First-principles data

We ran rMS-RPBEl on Mg2ZrRh (110) (P4mm, #99) (9.2 Å thin film) (remark: doubtful: it includes the strain energy of another functional's geometry) and found that its surface energy is 1.18 J/m2.

When a substitutional aluminum impurity at the zinc site in Cu2ZnSnO4 (C2/m, #12) (site fraction 1/4) is calculated with SevenNet-l3i5 (machine-learned potential), the substitution energy is -3.29 eV.

When neutral francium on the rubidium site in FrRb2Br3 (P-3m1, #164) (supercell size: 24 atoms, reference: pure elements) is calculated with HSE06 (remark: doubtful: it includes the strain energy of another functional's geometry), the E_form is 0.19 eV.

We ran r2SCAN on the (101) surface of Sc5CuZn4 (P4/mmm) (9.6 Å film) and found that its average nearest-neighbor distance is 2.771 angstrom, its geometric slab thickness excluding atomic radii is 9.246 angstrom and its shortest interatomic distance is 2.635 angstrom.

We ran HSE06 on a substitutional vanadium impurity at the zirconium site in Ruddlesden-Popper Ba2ZrO4 (I4/mmm, #139) (site fraction 1/5) and found that its calculated energy of the lowest unoccupied state relative to the highest occupied state is 3.235 eV, its M_tot per cell is 1 Bohr magnetons and its largest single-site spin moment (m_max) is 0.855 Bohr magnetons.

When PtNi2Cu3 (R-3m, #166) is calculated with MACE-MPA-0 (machine-learned potential), the isotropic shear modulus μ (Hill approximation) is 60.38 GPa, the Young's modulus (Voigt–Reuss–Hill average) is 161.2 GPa, the second-order elastic constant C11 is 266.7 GPa, the second-order elastic constant C12 is 139.8 GPa, the second-order elastic constant C13 is 93.89 GPa and the second-order elastic constant C33 is 278.0 GPa.

We ran G0W0+BSE on BeNaAgSiSe4 (I-4, #82) and found that its real part of the complex refractive index at 589 nm with excitonic effects is 2.703.

When a neutral arsenic vacancy in H2MnAsO5 (C2/c, #15) (supercell of 36 atoms) is calculated with SCAN+rVV10 (remark: not the ground state; doubtful), the calculated largest energy gap near the Fermi level is 1.150 eV and the calculated energy of the lowest unoccupied state relative to the highest occupied state is 1.150 eV.

When scheelite-type YAsO4 is calculated with AM05 (remark: doubtful: it includes the strain energy of another functional's geometry), the E_form is -2.35 eV atom⁻¹.

We ran r2SCAN+rVV10 on a substitutional copper impurity at the magnesium site in MgLa2MnO6 (R-3, #148) (site fraction 1/4) and found that its M_tot per cell is 13 Bohr magnetons and its largest single-site spin moment (m_max) is 2.588 Bohr magnetons.

We ran PBEsol on K2MnReF12 (R-3m, #166) and found that its E_form is -2.39 eV atom⁻¹.

When La3Pt4Ge2 (C2/m, #12) is calculated with r2SCAN, the lattice parameter a is 11.31 angstrom, the lattice parameter b is 4.337 angstrom, the c-axis lattice parameter is 8.703 angstrom, the crystal density is 10.82 g/cm³, the average nearest-neighbor distance is 2.697 angstrom and the conventional unit-cell parameter β is 105.2 deg.

When SrCu2Se2 (11-20) (P-3m1, #164) (8.2 Å thin film) is calculated with TASK, the calculated band gap is 2.02 eV.

When V4WRu (Cmmm, #65) is calculated with PBEsol, the lowest q = 0 optical phonon frequency ν_opt (minus sign if imaginary) is 180.9 cm⁻¹.

When Ti3MoC4 (I4/mmm, #139) is calculated with PBEsol, the mean atomic volume is 9.9 Å3/atom.

We ran MACE-MPA-0 (machine-learned potential) on Cu3NiTeSe3 (R3m, #160) and found that its mean atomic volume is 22.5 Å3/atom.